Ni3CuZn4 in I4/mmm by DFT-r2SCAN => shortest Ni–Zn bond length 2.48 angstrom, shortest Cu–Zn bond length 2.54 angstrom
Pd₈Si₂Bi in C2/m by DFT-r2SCAN => shortest Pd–Si bond length 2.41 angstrom, shortest Pd–Bi bond length 2.76 angstrom